Simulation summary

With DFT-r2SCAN, we obtain for trigonal TaSi₅C₆ (P3m1, trigonal) (-2.4% biaxial strain in the (11-20) plane) an a-axis length of 3.072 Å, a c lattice constant of 15.26 Å, a theoretical density of 5.148 g/cc, a mean nearest-neighbor separation of 1.875 Å, a minimum first-shell coordination distance d_min of Si of 1.848 Å and a longest Si–X distance (X = first-shell neighbor) of 1.892 Å.
Calculations on rhombohedral In₃Ga₂P₂As₃ (R3m, rhombohedral) (at 1 GPa) with DFT-r2SCAN yield an a-axis length of 4.112 Å, a c lattice constant of 50.64 Å, a theoretical density of 5.176 g/cc, a mean nearest-neighbor separation of 2.474 Å, a minimum first-shell coordination distance d_min of As of 2.497 Å and a longest As–X distance (X = first-shell neighbor) of 2.625 Å.
Calculations on trigonal Ge₂Ga₂O₅ (P-3m1, trigonal) with rev-vdW-DF2 yield an a-axis length of 3.104 Å, a c lattice constant of 12.83 Å, a theoretical density of 5.660 g/cc and a mean nearest-neighbor separation of 2.133 Å.
Calculations on cubic BaMn₄Sb₁₂ (Im-3, cubic) with DFT-PBE yield an a-axis length of 9.388 Å.
Calculations on orthorhombic WTiO₄ (Cmmm, orthorhombic) (+1.2% uniaxial strain along [100]) with DFT-PBE yield an a-axis length of 6.766 Å, a lattice constant b of 6.932 Å, a c lattice constant of 2.858 Å, a theoretical density of 7.325 g/cc, a mean nearest-neighbor separation of 2.000 Å and a minimum first-shell coordination distance d_min of O of 1.986 Å.
With DFT-PBEsol, we obtain for monoclinic Ag₂GaAlO₄ (C2/m, monoclinic) (at 5 GPa) an a-axis length of 11.69 Å, a lattice constant b of 2.865 Å, a c lattice constant of 5.026 Å, a theoretical density of 7.430 g/cc, a mean nearest-neighbor separation of 2.049 Å and a minimum first-shell coordination distance d_min of O of 1.911 Å.
Calculations on Ag3VO4 (P-1) (+2% biaxial strain in the (001) plane) with DFT-r2SCAN yield an a-axis length of 5.085 Å, a lattice constant b of 5.733 Å, a c lattice constant of 9.398 Å, a theoretical density of 6.180 g/cc, a mean nearest-neighbor separation of 1.908 Å and a minimum first-shell coordination distance d_min of Ag of 2.155 Å.
Calculations on a sheet of ZrSnS₂Se₂ with DFT-PBE yield an a-axis length of 3.730 Å, a lattice constant b of 6.581 Å, a mean nearest-neighbor separation of 2.638 Å, a thickness d from the bottommost to the topmost atom of 3.294 Å, a minimum first-shell coordination distance d_min of Zr of 2.606 Å and a longest Zr–X distance (X = first-shell neighbor) of 2.704 Å.
Calculations on trigonal Ge₃Si (P3m1, trigonal) with DFT-PBEsol yield an a-axis length of 3.946 Å, a c lattice constant of 6.514 Å, a theoretical density of 4.649 g/cc and a mean nearest-neighbor separation of 2.416 Å.
Calculations on monoclinic SiGe₅N₈ (Pm, monoclinic) (-1.5% biaxial strain in the (001) plane) with DFT-r2SCAN yield an a-axis length of 7.843 Å, a lattice constant b of 3.008 Å, a c lattice constant of 8.019 Å, a theoretical density of 5.060 g/cc, a mean nearest-neighbor separation of 1.794 Å and a minimum first-shell coordination distance d_min of Si of 1.733 Å.
With DFT-PBEsol, we obtain for GaAlNP (P3m1) an a-axis length of 3.457 Å, a c lattice constant of 5.808 Å, a theoretical density of 3.914 g/cc, a mean nearest-neighbor separation of 2.057 Å, a minimum first-shell coordination distance d_min of P of 2.238 Å and a longest P–X distance (X = first-shell neighbor) of 2.383 Å.
With DFT-PBE, we obtain for rhombohedral MgAl₂ZrO₆ (R32, rhombohedral) an a-axis length of 5.147 Å, a c lattice constant of 12.65 Å, a theoretical density of 4.558 g/cc, a mean nearest-neighbor separation of 1.924 Å, a minimum first-shell coordination distance d_min of O of 1.887 Å and a longest O–X distance (X = first-shell neighbor) of 2.015 Å.
Calculations on trigonal TiTaN₂ (P3m1, trigonal) (+1.6% biaxial strain in the (0001) plane) with DFT-r2SCAN yield an a-axis length of 3.236 Å, a c lattice constant of 5.632 Å, a theoretical density of 8.349 g/cc, a mean nearest-neighbor separation of 1.980 Å, a minimum first-shell coordination distance d_min of Ta of 2.017 Å and a longest Ta–X distance (X = first-shell neighbor) of 2.117 Å.
Calculations on GaAlN2 (Cm) (-3.6% biaxial strain in the (100) plane) with DFT-PBE yield an a-axis length of 11.72 Å, a lattice constant b of 3.060 Å, a c lattice constant of 5.293 Å, a theoretical density of 4.891 g/cc, a mean nearest-neighbor separation of 1.878 Å and a minimum first-shell coordination distance d_min of N of 1.857 Å.
With DFT-PBEsol, we obtain for BaCrSb2 (I4/mmm) an a-axis length of 4.308 Å, a c lattice constant of 24.58 Å, a theoretical density of 6.303 g/cc and a mean nearest-neighbor separation of 2.979 Å.
Calculations on Hg2Cd2SeSTe2 (Pmm2) with DFT (LDA) yield an a-axis length of 4.382 Å, a lattice constant b of 17.55 Å, a c lattice constant of 6.153 Å, a theoretical density of 6.963 g/cc, a mean nearest-neighbor separation of 2.627 Å and a minimum first-shell coordination distance d_min of Hg of 2.583 Å.